Computed values

Calculations on Ga₄InAs₂N₂Sb (space group Cm) with PBEsol yield a density of states within about 0.4 eV of the Fermi level of 0.097 states/eV per atom and an energy of mixing from InGa4As4Sb and InGa4N4Sb in the Cm structure of 64.31 meV/atom. Calculations on Cd₅ZnNi₄Pd₂ (space group I4/mmm) with LDA (VWN) yield a density of states within about 0.4 eV of the Fermi level of 0.429 states/eV per atom. With r²SCAN, we obtain for GaAlFe₆Si₄ (space group I4/mmm) (-1.5% uniaxial strain along [001]) a density of states within about 0.4 eV of the Fermi level of 0.573 states/eV per atom, an energy relative to the unstrained cell of 2.668 meV/atom and a uniaxial stress, positive in tension of -5.445 GPa. With PBEsol, we obtain for ZrPdZn2 (space group Imm2) a density of states within about 0.4 eV of the Fermi level of 0.431 states/eV per atom and a highest zone-centre vibration of the computed cell of 226.3 cm⁻¹. Calculations on Sn₈Cu₂NiIn (space group I4/mmm) with r2SCAN+rVV10 yield a density of states within about 0.4 eV of the Fermi level of 0.448 states/eV per atom. Calculations on Al₃MoSc₂ (space group R-3m) with optB86b-vdW yield a density of states within about 0.4 eV of the Fermi level of 0.755 states/eV per atom. With PBEsol, we obtain for Fe₃MnCo₄ (space group Im-3m) a density of states within about 0.4 eV of the Fermi level of 0.664 states/eV per atom, a spin polarisation near the Fermi level of -31.38 %, a shear modulus (Hill average) of 114.3 GPa, a Young's modulus (Hill average) of 291.6 GPa, a highest zone-centre vibration of the computed cell of 324.9 cm⁻¹ and a largest spin moment on one atom of 2.950 μB. Calculations on Co₈RhNi (space group P4/m) with BEEF-vdW yield a density of states within about 0.4 eV of the Fermi level of 1.182 states/eV per atom, a spin polarisation near the Fermi level of -67.90 %, a largest spin moment on one atom of 1.751 μB and an energy of mixing from RhCo4 and NiCo4 in the I4/m structure of 2.788 meV/atom. With HSEsol+SOC, we obtain for KCsO₂Cl (space group Cm) (remark: doubtful: the average over energy may be far from the value at the Fermi level itself, and can even change the other way) a density of states within about 0.4 eV of the Fermi level of 0.506 states/eV per atom. With r2SCAN+rVV10, we obtain for IrNiSc₂ (space group Cmmm) a density of states within about 0.4 eV of the Fermi level of 0.491 states/eV per atom. With LDA, we obtain for ReMo₂S₅Te (space group Cm) a density of states within about 0.4 eV of the Fermi level of 0.362 states/eV per atom. Calculations on LaY3PSbBi2 (space group Pm) with PBEsol yield a density of states within about 0.4 eV of the Fermi level of 0.227 states/eV per atom, a highest zone-centre vibration of the computed cell of 228.4 cm⁻¹ and an energy of mixing from La4PSbBi2 and Y4PSbBi2 in the P2/m structure of 3.947 meV/atom. Calculations on PdRuP (space group F-43m) with LDA (remark: doubtful) yield a density of states within about 0.4 eV of the Fermi level of 0.469 states/eV per atom. Calculations on VTi₂Si₂ (space group P4/mbm) with LDA yield a density of states within about 0.4 eV of the Fermi level of 0.648 states/eV per atom. Calculations on In₃Nb₂HfTi₆ (space group Cmmm) with HSE06 yield a density of states within about 0.4 eV of the Fermi level of 0.746 states/eV per atom. With r2SCAN+SOC, we obtain for AuZn (space group R-3m) (1 + 1 superlattice) a density of states within about 0.4 eV of the Fermi level of 0.286 states/eV per atom.